Calculated properties

| Compound | Space group | System | Functional | Remark | Density of electronic states g(E) within roughly 0.4 eV on either side of the Fermi level [states/eV per atom] |
|---|---|---|---|---|---|
| tetragonal Ti2Pt9Ge | P4/mmm | neutral Vac_{Pt} (site 3 of 4), simulation box of 24 atoms | rev-vdW-DF2 | doubtful: the average over energy may be far from the value at the Fermi level itself, and can even change the other way | 0.509 |